## aminated monoclinic HfO2(001) bearing 3.8 μ-NH2 and 3.8 μ-OH per nm², band of the bend of NH bonded to two Hf and Si (the higher in wavenumber of 2 such; one mode per cell) at the reacting site after the step N-H* + SiMe3(NMe2) → N-SiMe3* + HNMe2, 1.1 nm² surface cell
DFT-PBEsol results
remark: not checked against measurements; the product may have lower forms
infrared intensity (per cell, field normal to the surface): 31 km/mol

## α-cristobalite SiO2(101) with a single-silanol density of 4.9 nm⁻², band of the bend of OH bonded to Al and Si (one mode per cell) at the reacting site after the step Al-O-H* + HfCl4 → Al-O-HfCl3* + HCl (earlier: AlMe3 monomer binds at O-H and loses Me as CH4, then H2O replaces the grafted group's Me with OH, releasing CH4 (twice)), 1.6 nm² surface cell
r2SCAN+rVV10 results
remark: not checked against measurements; the product may have lower forms
infrared intensity (per cell, field normal to the surface): 100 km/mol

## NH2/H-terminated Si(100)-(2×1) (one of each per dimer, all NH2 on the same side of the dimer row), band of the bend of SiH bonded to three Si (2 modes per cell) at the reacting site before the step N-H* + SiMe3(NMe2) → N-SiMe3* + HNMe2, 1.2 nm² surface cell
DFT-PBEsol results
remark: not checked against measurements
infrared intensity (per cell, field normal to the surface): 0.2 km/mol

## GaN(10-10) with NH2 and H coadsorbed one per site on all first-layer Ga and N atoms respectively, band of the bend of NH bonded to three Ga (the higher in wavenumber of 2 such; one mode per cell) at the reacting site before the step N-H* + SiMe3(NMe2) → N-SiMe3* + HNMe2, 1.0 nm² surface cell
r2SCAN+rVV10 results
remark: not checked against measurements
infrared intensity (per cell, field normal to the surface): 0.0 km/mol

## Ge(110) with each topmost Ge atom capped by a single H, band of the bend of GeH bonded to three Ge (24 modes per cell), 1.4 nm² surface cell
r2SCAN+rVV10 results
remark: not checked against measurements
infrared intensity (per cell, field normal to the surface): 14 km/mol

## β-Si3N4(0001) functionalized with NH2 at 6.0/nm² and NH at 6.0/nm², band of the scissor of NH2 bonded to Ru and Si (one mode per cell) at the reacting site after the step Ru(dmbd)(CO)3 → Ru(dmbd)(CO)2* + CO (dmbd = 2,3-dimethylbutadiene), 1.5 nm² surface cell
r2SCAN+rVV10 results
remark: not checked against measurements; the product may have lower forms
infrared intensity (per cell, field normal to the surface): 3.0 km/mol

## bare Ru(0001) surface, band of the C-H stretch of CH3 bonded to Ru and Si (the lower in wavenumber of 2 such; 2 modes per cell) at the reacting site before the step SiMe3* → SiMe2* + Me* (earlier: SiMe3(NMe2) dissociates at its bond to NMe2), 1.0 nm² surface cell
r2SCAN+rVV10 results
remark: not checked against measurements
infrared intensity (per cell, field normal to the surface): 0.3 km/mol

## OH-terminated α-Al2O3(0001) with 15.3 bridging OH nm⁻², band of the wag of CH2 bonded to two C (one mode per cell) at the reacting site after the step Ru(chd)(CO)3 → Ru(chd)(CO)2* + CO (chd = 1,3-cyclohexadiene), 1.4 nm² surface cell
rev-vdW-DF2 results
remark: not checked against measurements; the product may have lower forms
infrared intensity (per cell, field normal to the surface): 0.3 km/mol

## bare W(110), band of the in-plane vibration of H bonded to three W (the lower in wavenumber of 2 such; 2 modes per cell) at the reacting site after the step H2 → H* + H* (H2 dissociates at a bond to H), 1.1 nm² cell
DFT-PBEsol results
remark: not checked against measurements; the product may have lower forms
infrared intensity (per cell, field normal to the surface): 0.0 km/mol

## amorphous InGaZnO4 surface carrying 6.9 × 10¹⁴ OH/cm², band of the bend of OH bonded to two Zn (the lower in wavenumber of 2 such; one mode per cell) at the reacting site after the step O-H* + O-SiH2(NEt2)* → (O)2SiH2* + HNEt2 (earlier: SiH2(NEt2)2 binds at O-H and loses NEt2 as HNEt2), 1.2 nm² surface cell
r2SCAN+rVV10 results
remark: not checked against measurements; one small patch, and a learned potential made the glass; the product may have lower forms
infrared intensity (per cell, field normal to the surface): 0.4 km/mol

## clean InAs(110) slab, band of the antisymmetric N-C stretch of CH3 bonded to N (one mode per cell) at the reacting site after the step SiMe3(NMe2) → SiMe3* + NMe2*, 1.6 nm² surface cell
rev-vdW-DF2 results
remark: not checked against measurements; the product may have lower forms
infrared intensity (per cell, field normal to the surface): 0.7 km/mol

## GaAs(110) with OH and H coadsorbed one per site on all first-layer Ga and As atoms respectively, band of the Ga-O stretch of OH bonded to Ga (3 modes per cell) at the reacting site after the step O-H* + SiMe3(NMe2) → O-SiMe3* + HNMe2, 1.4 nm² surface cell
rev-vdW-DF2 results
remark: not checked against measurements; the product may have lower forms
infrared intensity (per cell, field normal to the surface): 31 km/mol